Y6Ir2AuTe3 (No. 12) by r2SCAN+rVV10 → PDOS(E_F) of yttrium 4d orbitals per eV per atom of Y 0.59, PDOS(E_F) of iridium 5d orbitals per eV per atom of Ir 0.091, PDOS(E_F) of gold 5d orbitals per eV per atom of Au 0.022, PDOS(E_F) of tellurium 5s orbitals per eV per atom of Te 0.016, PDOS(E_F) of tellurium 5p orbitals per eV per atom of Te 0.11
CaNiF4 (No. 15) by r2SCAN+U → maximum spin moment within an atomic sphere 1.74 μ_B
Fe2HfSi (No. 63) by r2SCAN → average QTAIM atomic volume of Fe 14.0 Å^3, average QTAIM atomic volume of Hf 13.8 Å^3, average QTAIM atomic volume of Si 14.7 Å^3
Ca2PbF8 (No. 12) by r2SCAN → electron DOS mass m_de 1.0 mₑ, N_C (300 K) 2.6e+19 cm^-3, effective mass of holes 9.0 mₑ, hole density-of-states effective mass 18 mₑ, valence band effective density of states N_v at 300 K 1.9e+21 cm^-3, valence-band separation E_v1 − E_v2 0.00 eV
CsInO (No. 64) by r2SCAN+rVV10 → average QTAIM atomic volume of Cs 34.2 Å^3, average QTAIM atomic volume of In 28.2 Å^3, average QTAIM atomic volume of O 16.3 Å^3
Ti5Zn2C3 (No. 166) by r2SCAN → titanium 3d occupation number per atom 2.8, occupied Ti 3d band centre relative to E_F -2.30 eV, zinc 3d occupation number per atom 10, occupied Zn 3d band centre relative to E_F -6.82 eV, carbon 2p occupation number per atom 3.4, occupied C 2p band centre relative to E_F -3.34 eV
LaMn2PN (No. 63) by r2SCAN → unscreened plasma frequency 1.97 eV, v_F,rms 2.27 ×10⁵ m/s, bulk resistivity × electron mean free path 30.6 ×10⁻¹⁶ Ω m², ω_p,min 1.14 eV, plasma frequency along the direction where it is highest 2.40 eV, ρ × λ (best axis) 21.7 ×10⁻¹⁶ Ω m²
LaYMgZn (No. 99) by r2SCAN → volume-normalized absorption cross section of a small nanosphere in water (400–700 nm) 19 μm²/μm³, volume-normalized absorption cross section of a small nanosphere in water (700–1350 nm) 5.2 μm²/μm³